Computed values

formula, system, functional, remark, transition-state energy relative to the separated reactants [eV], activation barrier from the adsorbed state [eV], "change in transition-state energy on inhibition, inhibited minus uninhibited, most favourable site on each surface [eV]", energy of the adsorbed products relative to the separated reactants [eV], "overall reaction energy, separated reactants to separated products [eV]"
amorphous HfO2 with 6.7 OH per 100 Å² of surface, "reaction O-H* + HfCl4 → O-HfCl3* + HCl at a full inhibitor layer of CF3C2H4SH (bound by CF3C2H4SH + OH* → C3H4SF3* + H2O; 3.3 per nm²), less one molecule per cell,, lateral cell area: 1.19 nm²", HSE06-D3(BJ)//r2SCAN+rVV10, not checked against measurements; one patch of a glass that a learned potential made, -0.74, 0.90, 1.02, -0.89, -0.64